First-principles data

At the HSE06 ΔSCF on r²SCAN+rVV10 geometries level, a C atom (in C8H19N2OW; bonded to 3 H and C; one of 6 alike) of the adsorbed product of the step O-W(NtBu)2(NMe2)* + H2O → O-W(NtBu)2(OH)* + HNMe2 (earlier: W(NtBu)2(NMe2)2 binds at O-H and loses NMe2 as HNMe2) on hydroxylated (-111) surface of monoclinic HfO2 with 2.3 terminal and 2.3 bridging OH groups per nm² (coverage 0.76 per nm²) (remark: not checked against measurements; the product may have lower forms) shows a core-level C 1s binding-energy shift (relative to C bonded to 3 H and C in gaseous W(NtBu)2(NMe2)2) of -0.04 eV.
At the r²SCAN ΔSCF on r²SCAN+rVV10 geometries level, a C atom (bonded to 3 F and C; one of 2 alike) of intact adsorbed hexafluoroacetylacetone (enol) on clean RuAl(110) surface (coverage 1.00 per nm²) (remark: not checked against measurements) shows a core-level C 1s binding-energy shift (relative to C bonded to 3 F and C in gaseous Hhfac, a mean over 2 such atoms, after adding the adsorbate-free surface's work function) of -2.65 eV, an initial-state part of the C 1s shift (relative to C bonded to 3 F and C in gaseous Hhfac, a mean over 2 such atoms, after adding the adsorbate-free surface's work function) of -0.42 eV and a final-state (screening) part of the C 1s shift (relative to C bonded to 3 F and C in gaseous Hhfac, a mean over 2 such atoms, after adding the adsorbate-free surface's work function) of -2.23 eV.
At the r²SCAN ΔSCF on r²SCAN+rVV10 geometries level, a C atom (bonded to 2 C and N) of intact adsorbed aniline on bare Si0.5Ge0.5(100), with buckled dimers (p(2×2)) (coverage 0.82 per nm²) (remark: not checked against measurements; one random arrangement of the alloy; less sure, as electrons probably drifted into a level that the hole pulls down) shows a core-level C 1s binding-energy shift (relative to C bonded to N and 2 C in gaseous aniline) of 0.00 eV and a final-state (screening) part of the C 1s shift (relative to C bonded to N and 2 C in gaseous aniline) of -1.73 eV.
At the HSE06 ΔSCF level, a C atom (bonded to 1 P at 1.80 Å and 3 Si at 1.90 to 1.96 Å; bonded to the added P; 1.3 Å into the 4H-SiC from the interface at the Si face (0001) of 4H-SiC) at a C dangling bond (backed by three C, a C on a Si site of the top layer) with P in place of the C (charge +1; spin moment 1 μB; 0.8 Å into the 4H-SiC from the interface at the Si face (0001) of 4H-SiC) in a stack of 4H-SiC with SiO2 films on its polar faces (model 4) (remark: atoms' shifts narrowly missed their lab check; one small model of the interface; the mean of any spin-split line) shows a core-level C 1s binding-energy shift (relative to the mean line inside the 4H-SiC without the defect) of 1.46 eV.